Simulation summary

According to r²SCAN+D3(BJ)-ATM, the (0001) surface of Mg4Zn3 [P63/m] (11.5 Å film) has a surface energy γ of 0.86 J m⁻².
At the GGA-PBEsol level, a (100) slab of LiMgBN2 [#119] (11.3 Å thick film) shows a surface energy γ of 0.73 J m⁻².
At the HSE level, a (11-20) slab of LaIrSbO6 [#149] (7.9 Å thick film) (remark: doubtful: it includes the strain energy of another functional's geometry) shows a surface energy γ of 1.35 J m⁻².
According to r²SCAN+D3(BJ)-ATM, a (110) slab of Bi3InSe6 [#36] (8.9 Å thick film) has a surface energy γ of 0.22 J m⁻².
According to optB88-vdW, a (10-10) slab of Y6MnSn2 [#189] (20.9 Å thick film) (remark: doubtful: it includes the strain energy of another functional's geometry) has a surface energy γ of 1.19 J m⁻².
At the GGA-PBEsol level, a (010) slab of Sr2CaGa2Ge2 [#71] (4.6 Å thick film) shows a surface energy γ of 0.84 J m⁻².
At the HSE level, the (11-20) surface of Mg2CdZnO4 [P3m1] (5.0 Å film) shows a surface energy γ of 1.09 J m⁻².
At the r²SCAN level, a (010) slab of CuGa2AsSe2 [#36] (6.8 Å thick film) shows a surface energy γ of 0.30 J m⁻².